crystal; symmetry; system; functional; remark; result
Fe3Al2Si4; Cmcm; (0 2 3) face, nonmagnetic calculation; r2SCAN; -; surface formation energy 2.1 J m⁻²
Y2W5O2; I4/mmm; (1 0 7) face; r2SCAN+rVV10; -; surface formation energy 2.8 J m⁻²
CuIrTe4; P2/m; (1 0 -1) face; r2SCAN+rVV10; -; surface formation energy 0.4 J m⁻²
Cu2MgSnTe4; I-4; H interstitial; the study of a defect (r2SCAN, against HSE06's band edges); -; ΔHf of the defect at EF = E_VBM + Eg/2 in its most favorable growth limit 1.60 eV
Al2WO6; P321; (10-10) face; r2SCAN; -; surface formation energy 1.4 J m⁻²
Ta2WC3; P-6m2; (10-10) face; r2SCAN; -; surface formation energy 2.8 J m⁻²
AuTaN2; P-1; -; r2SCAN; -; V/N 13 A^3/atom
La3InTe2; Cmcm; (1 0 1) face; r2SCAN+rVV10; -; surface formation energy 0.7 J m⁻²
Ca3MgCdO5; P3m1; -; HSE06; -; computed minimum direct band gap 2.82 eV
Hf12O23; P1; (11-1) surface; r2SCAN; -; surface formation energy 1.1 J m⁻²
Re3Ir11Al16; Cmmm; -; r2SCAN; -; "mass density 12.67 g/cm3; energy above the convex hull of competing phases 39 meV per atom; cohesive energy per atom 6.10 eV/atom; total DOS at the Fermi energy 0.25 per eV per atom"
KTa7Nb2C9; P4/mmm; -; r2SCAN; -; net magnetic moment μ 0.0 μB per atom
Ti4Re3Pd; P4/mmm; -; r2SCAN; -; formation energy from the elements -0.5 eV/atom
ScSi; Pnma; -; r2SCAN; -; formation energy from the elements -0.9 eV/atom
RbBiSe2; R-3m; -; r2SCAN+rVV10; -; net magnetic moment μ 0.0 μB per atom
CuZn3S4; I-42m; slab: large; RPBE; -; "COOH adsorption energy (RPBE) -0.65 eV; HCOO adsorption energy (RPBE) 0.13 eV; DFT-RPBE adsorption energy of COOH relative to that of HCOO -0.78 eV"
Cu24Al7Sn; Fm-3m; -; PBEsol; -; "mass density 7.78 g/cm3; energy above the convex hull of competing phases 36 meV per atom; total DOS at the Fermi energy 0.26 per eV per atom"
CdSiP2; Pca21; (3 2 0) face; r2SCAN+rVV10; -; surface formation energy 0.9 J m⁻²
YScO3; Pnma; (121) surface; r2SCAN; -; surface formation energy 1.4 J m⁻²
LiAl4Sb4Br; Pmn21; -; r2SCAN+rVV10; -; compression modulus 43 GPa
Ce3BiGe4O16; C2; -; r2SCAN; -; "rigidity modulus 61 GPa; Young's modulus E 164 GPa"
LaZrTaO6; Pna21; -; r2SCAN; -; formation energy from the elements -3.6 eV/atom
Ni15VSi8O32; Cm; -; r2SCAN+U; -; "maximum local magnetic moment 2.20 μB; μ0M 0.31 T; energy by which FM order is favored over the best competing order -12 meV per magnetic atom"
CsMg4Sb2O6F7; P312; -; r2SCAN+U, scaled to measurement; -; r2SCAN+U-derived photon energy of Mn(II) emission 1.98 eV
Zr2Ir6B; Fm-3m; (3 3 1) face; r2SCAN; -; work function Φ 4.5 eV
La4GaTe3; Cmmm; -; r2SCAN+rVV10; -; net magnetic moment μ 0.0 μB per atom
VCoB3; Cmcm; (1 3 1) face, nonmagnetic calculation; PBEsol; -; work function Φ 5.0 eV
LiZnGe3N5; P21; -; HSE06; -; computed energy band gap 3.4 eV
Si3O3N2; Cmc21; (1 0 0) face; r2SCAN; may be polar; surface formation energy 2.6 J m⁻²
CsKAgPO4; Pnma; -; r2SCAN; -; "area-weighted mean surface energy from the Wulff construction 0.32 J m⁻²; fraction of the Wulff shape covered by the predominant {hkl} family 45 %; equilibrium morphology flatness 1.07; degree of elongation of the equilibrium particle shape 1.18; degree of sphericity of the equilibrium crystal habit 0.91; E_f of a 5 nm nanoparticle -1.953 eV/atom"
LiIrPtSn2Ge2; R3m; -; a learned potential, on a structure that the potential relaxed and DFT didn't; -; "volume after relaxation with a machine-learning interatomic potential instead of DFT 17.36 A^3/atom; formation energy from a machine-learning potential on its own relaxed structure without DFT relaxation -0.350 eV/atom; MLP-predicted formation energy with respect to competing phases for a structure relaxed by the MLP only, without DFT 89 meV per atom"
ordered W0.5Mo0.5O3; P1; -; HSE06; -; computed energy band gap 3.1 eV